r2SCAN predicts that BaGeN2 (space group I-42d) has a closest Ge–N contact distance of 1.88 Å and a closest Ba–N contact distance of 2.77 Å.
r2SCAN predicts that Y2MgAu4Zn3 (space group #115) has an imaginary part of the interband dielectric function at 3 eV of 6.9 and an imaginary part of the interband dielectric function at 5 eV of 7.0.
r2SCAN predicts that Cu4Zn (space group #87) has a compression modulus of 152 GPa.
r2SCAN predicts that Zr2GaSn (space group #11) has a reflectance at 450 nm of 42 %, a reflectance at 550 nm of 48 %, a reflectance at 633 nm of 48 % and a reflectance at 650 nm of 48 %.
r2SCAN+U+rVV10 predicts that Tl2Cu3Br8 (space group #12) has a ΔHf of -0.52 eV atom⁻¹.
r2SCAN predicts that Ti2FePdSb2 (space group #122) has an ab-plane hole mass of 0.80 m₀ and a c-axis hole effective mass of 36 m₀.
r2SCAN shifted to the HSE06 gap gives Na2Cd3(P2O7)2 (space group #2) a refractive index in the long-wavelength limit of 1.66, an ε_inf of 2.76, a refractive index at 589 nm of 1.68, a Δn (long-wavelength limit) of 0.019, an optical anisotropy Δn (589 nm) of 0.020 and an Abbe's number of 65.
r2SCAN+rVV10 gives SnClF3 (space group #148) an electron band mass of 0.76 m₀.
r2SCAN predicts that ScIn3S6 (space group #11) has a closest In–S contact distance of 2.52 Å and a closest Sc–S contact distance of 2.60 Å.
r2SCAN gives Ni12ZnSi3 (space group #123) a mean Bader effective charge QB of Ni of -0.14 e, a mean Bader effective charge QB of Zn of 0.32 e and a mean Bader effective charge QB of Si of 0.46 e.
r2SCAN gives KPb(CO3)2 (space group #15) a D(EF) of 0.23 per eV per atom.
HSE06 predicts that Bi2F7 (space group #11) has a calculated minimum direct band gap of 2.91 eV, a calculated fundamental gap including spin–orbit effects of 2.89 eV and a calculated min. direct gap (incl. SOC) of 2.99 eV.